Simulation summary

triclinic NbS3, nanosheet, 2 layers thick | HSE06+D3 | mean distance to the nearest neighbour: 2.230 Å | height between the outermost atoms: 15.42 Å | mean spacing of the layers: 9.237 Å
intermetallic PdAuIn2 (P-3m1, no. 164), (10-10) facet, 14.5 Å thick film | r2SCAN | mean distance to the nearest neighbour: 2.723 Å | distance between the film's outermost nuclei: 12.94 Å | shortest distance between two atoms: 2.687 Å
Hf4MoGe3 (I4/mcm), (100) surface, 10.4 Å film | r2SCAN | mean distance to the nearest neighbour: 2.702 Å | distance between the film's outermost nuclei: 9.616 Å | shortest distance between two atoms: 2.636 Å
magnesium tin nitride MgSnN2 (I-42d, no. 122), (110) facet, 8.5 Å thick film | HSE06 | mean distance to the nearest neighbour: 2.022 Å | distance between the film's outermost nuclei: 6.943 Å | shortest distance between two atoms: 1.935 Å
strontium palladium gallium silicide SrPd2GaSi (P4/nmm, no. 129), (100) facet, 4.3 Å thick film | r2SCAN | mean distance to the nearest neighbour: 2.526 Å | distance between the film's outermost nuclei: 2.373 Å | shortest distance between two atoms: 2.376 Å
manganese aluminum oxide Mn2AlO6 (P-31m, no. 162), (10-10) facet, 4.1 Å thick film | r2SCAN | mean distance to the nearest neighbour: 1.786 Å | distance between the film's outermost nuclei: 2.891 Å | shortest distance between two atoms: 1.760 Å
indium aluminum antimonide In2AlSb3 (Pmmn, no. 59), (100) facet, 12.5 Å thick film | PBEsol | mean distance to the nearest neighbour: 2.885 Å | distance between the film's outermost nuclei: 10.96 Å | shortest distance between two atoms: 2.753 Å
intermetallic Ti2Ru3Ni2Al3 (P4mm, no. 99), (110) facet, 8.5 Å thick film | r2SCAN | mean distance to the nearest neighbour: 2.499 Å | distance between the film's outermost nuclei: 6.578 Å | shortest distance between two atoms: 2.395 Å
Cl2 Pt1 Te1 (P-1, no. 2), nanosheet, 4 layers thick | r2SCAN+rVV10 | mean distance to the nearest neighbour: 2.459 Å | height between the outermost atoms: 28.60 Å | mean spacing of the layers: 7.389 Å
NiAuAgIn2 (P3m1), (11-20) surface, 4.4 Å film | r2SCAN | mean distance to the nearest neighbour: 2.637 Å | distance between the film's outermost nuclei: 2.714 Å | shortest distance between two atoms: 2.550 Å
Ti2RuNiSb2 (I-42d), (110) surface, 4.2 Å film | r2SCAN | mean distance to the nearest neighbour: 2.352 Å | distance between the film's outermost nuclei: 2.763 Å | shortest distance between two atoms: 2.215 Å
intermetallic MgZr (P4/nmm, no. 129), (001) facet, 9.5 Å thick film | r2SCAN | mean distance to the nearest neighbour: 3.103 Å | distance between the film's outermost nuclei: 6.929 Å | shortest distance between two atoms: 3.103 Å
scandium hafnium tantalum oxide ScHfTaO6 (P42nm, no. 102), (100) facet, 7.2 Å thick film | HSE06 | mean distance to the nearest neighbour: 1.949 Å | distance between the film's outermost nuclei: 6.829 Å | shortest distance between two atoms: 1.853 Å
intermetallic Au6Ag5In, thin film exposing the (001) face, ~12 Å slab cut parallel to {110} of the tetragonal parent structure, with Cu occupying the outermost Au sites | PBEsol | mean distance to the nearest neighbour: 2.743 Å | height between the outermost atoms: 10.09 Å | distance from a replaced site to the nearest atom of the rest of the film: 2.631 Å
intermetallic BaLaAu4, thin film exposing the (11-20) face, around 7 Å in thickness, indices relative to the ordered structure's axes, outermost Au exchanged for Cu | PBEsol | mean distance to the nearest neighbour: 2.753 Å | height between the outermost atoms: 4.476 Å | distance from a replaced site to the nearest atom of the rest of the film: 2.678 Å
intermetallic CaMg5Sn6 (C2/m, no. 12), (010) facet, 14.3 Å thick film | r2SCAN | mean distance to the nearest neighbour: 3.101 Å | distance between the film's outermost nuclei: 12.09 Å | shortest distance between two atoms: 3.051 Å
intermetallic SrMg3La2 (P4/mmm, no. 123), (110) facet, 8.4 Å thick film | r2SCAN | mean distance to the nearest neighbour: 3.393 Å | distance between the film's outermost nuclei: 6.141 Å | shortest distance between two atoms: 3.304 Å
intermetallic Cu6Zn5Al (Cmmm, no. 65), (010) facet, 12.6 Å thick film | r2SCAN | mean distance to the nearest neighbour: 2.512 Å | distance between the film's outermost nuclei: 10.48 Å | shortest distance between two atoms: 2.479 Å
NbMn2 Laves phase, (10-10) facet, 12.4 Å thick film | PBEsol | mean distance to the nearest neighbour: 2.436 Å | distance between the film's outermost nuclei: 10.72 Å | shortest distance between two atoms: 2.241 Å
iridium nickel antimonide IrNi2Sb6 (P-31m, no. 162), (11-20) facet, 13.3 Å thick film | r2SCAN | mean distance to the nearest neighbour: 2.522 Å | distance between the film's outermost nuclei: 12.21 Å | shortest distance between two atoms: 2.447 Å
As1 Ba1 Ge1, thin film exposing the (11-20) face, thickness ≈ 9 Å, Al substituted for the outermost As | PBEsol | mean distance to the nearest neighbour: 2.823 Å | height between the outermost atoms: 6.821 Å | distance from a replaced site to the nearest atom of the rest of the film: 2.528 Å
cesium lead tin telluride Cs2PbSn2Te4 (C2/m, no. 12), (010) facet, 6.6 Å thick film | HSE06 | mean distance to the nearest neighbour: 3.028 Å | distance between the film's outermost nuclei: 4.682 Å | shortest distance between two atoms: 2.679 Å
IrCo4Al5 (P4/mmm), (110) surface, 6.1 Å film | r2SCAN | mean distance to the nearest neighbour: 2.437 Å | distance between the film's outermost nuclei: 4.294 Å | shortest distance between two atoms: 2.377 Å
yttrium cobalt silicide YCoSi (P4/nmm, no. 129), (100) facet, 9.8 Å thick film | r2SCAN | mean distance to the nearest neighbour: 2.418 Å | distance between the film's outermost nuclei: 8.093 Å | shortest distance between two atoms: 2.216 Å
PdZn3 (I4/mmm), (100) surface, 9.4 Å film | PBEsol | mean distance to the nearest neighbour: 2.627 Å | distance between the film's outermost nuclei: 7.755 Å | shortest distance between two atoms: 2.568 Å
lanthanum iron aluminum silicide La3FeAl3Si2 (P-62m, no. 189), (10-10) facet, 6.1 Å thick film | r2SCAN | mean distance to the nearest neighbour: 2.766 Å | distance between the film's outermost nuclei: 5.183 Å | shortest distance between two atoms: 2.654 Å
NaGaO2 (Pna21), (010) surface, 7.2 Å film | HSE06 | mean distance to the nearest neighbour: 1.899 Å | distance between the film's outermost nuclei: 5.892 Å | shortest distance between two atoms: 1.727 Å
ruthenium indium oxide RuInO4 (P2/c, no. 13), (001) facet, 7.8 Å thick film | HSE06 (remark: not the ground state) | mean distance to the nearest neighbour: 1.893 Å | distance between the film's outermost nuclei: 6.789 Å | shortest distance between two atoms: 1.774 Å
intermetallic La2PdZn (P21/m, no. 11), (010) facet, 9.2 Å thick film | r2SCAN | mean distance to the nearest neighbour: 2.866 Å | distance between the film's outermost nuclei: 7.222 Å | shortest distance between two atoms: 2.632 Å
ErCo2Si2 (I4/mmm), (100) surface, 3.8 Å film | PBEsol | mean distance to the nearest neighbour: 2.349 Å | distance between the film's outermost nuclei: 2.395 Å | shortest distance between two atoms: 2.252 Å
intermetallic LiZrPtGa (F-43m, no. 216), (110) facet, 11.1 Å thick film | r2SCAN | mean distance to the nearest neighbour: 2.632 Å | distance between the film's outermost nuclei: 11.62 Å | shortest distance between two atoms: 2.558 Å
intermetallic Ag4Al3 (Immm, no. 71), (100) facet, 6.1 Å thick film | r2SCAN | mean distance to the nearest neighbour: 2.664 Å | distance between the film's outermost nuclei: 4.742 Å | shortest distance between two atoms: 2.619 Å